Computed values

Crystal & Space group & Case & Functional & Surface energy [J/m²] \\
\hline
Li$_4$CdP$_2$ & No. 166 & (11$\bar{2}$0) surface, film thickness 8.7 Å & PBE & 0.48 \\